Computed values

Crystal & Symmetry & Method & Volume [Å3/atom] \\
\hline
MoAu2O4 & #141 & HSE06 & 23.3 \\
Zn6La12CsGe5AsO13 & #6 & r²SCAN & 19.8 \\
IrPt7O15F & #146 & B3LYP & 10.2 \\
Ba2PtH4 & Pnma & r²SCAN+rVV10 & 16.8 \\